amorphous W$_{51}$Hf$_{39}$Ni$_{10}$ by r2SCAN meta-GGA (remark: a learned potential made the glass; some cells are partly ordered; this method failed its lab check) → total thermal conductivity κ at 300 K 5.05 W/mK, electronic thermal conductivity at 300 K 4.53 W/mK, lattice thermal conductivity at 300 K 0.52 W/mK
amorphous W$_{60}$Si$_{40}$ by r2SCAN meta-GGA (remark: a learned potential made the glass; this method failed its lab check) → total thermal conductivity κ at 300 K 4.28 W/mK, electronic thermal conductivity at 300 K 3.82 W/mK, lattice thermal conductivity at 300 K 0.46 W/mK